Simulation summary

We ran r²SCAN+rVV10 on an iron dopant on a platinum site (Fe$_{\mathrm{Pt}}$) in C15 Laves phase BaPt$_2$ (1/16 substitution) and found that its ΔE$_{sub}$ is 1.87 eV. When a neutral vacancy on the cadmium sublattice (V$_{\mathrm{Cd}}$) (next to 2 S and 2 Se) in ordered CdS$_{0.25}$Se$_{0.75}$ in Amm2, No. 38 (32-atom supercell, referenced to the pure elements) is calculated with PET-MAD-S 1.6 (machine-learned potential), the defect formation enthalpy ΔH$_f$ is 3.60 eV. We ran r2SCAN on a lanthanum dopant on a strontium site (La$_{\mathrm{Sr}}$) in LiSr$_4$B$_3$N$_6$ in Im$\bar{3}$m, No. 229 (1/16 substitution) and found that its theoretical largest spacing between adjacent energy levels near the Fermi level is 2.591 eV and its theoretical gap between the highest occupied and lowest unoccupied levels is 0.000 eV. We ran PBEsol on IrAsTe in Pca2$_1$, No. 29 and found that its aggregate shear-wave velocity V$_S$ is 2.939 km s⁻¹ and its Debye temperature (elastic) is 360.3 K. We ran PBEsol+D3(BJ) on a neutral gallium antisite on the arsenic site (Ga$_{\mathrm{As}}$) in Ga$_4$NP$_2$As in P$\bar{4}$m2, No. 115 (32-atom supercell, referenced to the pure elements) (remark: doubtful: it includes the strain energy of another functional's geometry) and found that its defect formation enthalpy ΔH$_f$ is 1.59 eV. We ran r2SCAN on Ba$_2$MgMoO$_6$ in Fm$\bar{3}$m, No. 225 and found that its formation energy is -2.94 eV atom⁻¹. We ran r2SCAN on SrZn$_3$Ga$_2$ in P6/mmm, No. 191 and found that its density of states within about 0.4 eV of the Fermi energy is 0.306 states/eV per atom. When SiTe2 in P21/c is calculated with mTASK, the theoretical minimum vertical band gap is 2.441 eV.